* C2H12N6O6S2Zn in Fdd2: r2SCAN+rVV10 Vzz(Zn) -2.68 ×10²¹ V/m², (Vxx − Vyy)/Vzz at the Zn site 0.98, Zn quadrupolar coupling magnitude 7.92 MHz, highest-frequency Zn NQR line 2.10 MHz, Vzz(C) 2.86 ×10²¹ V/m², (Vxx − Vyy)/Vzz at the C site 0.05